Computed values

Crystal & Case & Functional & Remark & Result \\
\hline
a Ga vacancy near the interface of Al2O3 on GaN(0001) & 6.1 Å into the GaN from interface 1, the Ga face, (0001), of GaN against Al2O3, at a site bonded to 4 N & TASK & one site in one model; a metastable level in HSE06; a broken-symmetry spin state; the same calculation in HSE06 missed its lab check & transition level above valence band of GaN (+1/0) 0.03 eV \\
an O vacancy near the interface of SiO2 on the polar faces of GaN & 4.8 Å into the amorphous SiO2 from interface 2, the N face, (000-1), of GaN against SiO2, at a site bonded to 2 Si & HISS & one site in one model; a nearby site is lower; a lower state of another sort isn't counted; the same calculation in HSE06 missed its lab check & transition level above valence band of GaN (+2/0) 1.61 eV \\
single nitrogen vacancy near the interface of fully strained Al₀.₂₅Ga₀.₇₅N on (0001)-oriented GaN & 3.5 Å deep in Al₀.₂₅Ga₀.₇₅N, from interface 1 (Ga-polar (0001) GaN against Al₀.₂₅Ga₀.₇₅N), coordinated by 1 Al and 3 Ga & HISS & one site in one model; the same calculation in HSE06 missed its lab check & transition level above valence band of GaN (+3/+1) 1.05 eV; transition level above valence band of GaN (+1/0) 3.75 eV; transition level above valence band of GaN (0/-1) 3.91 eV \\
V_N near the Si₃N₄/GaN interface on the polar faces of GaN & interface 1 between GaN (Ga face, (0001)) and amorphous Si₃N₄, 1.5 Å into the Si₃N₄, mixed site with 1 Ga and 2 Si neighbours & HISS & one site in one model; the defect moves or rebonds away from this site; the same calculation in HSE06 missed its lab check & transition level above valence band of GaN (+1/-1) 2.72 eV \\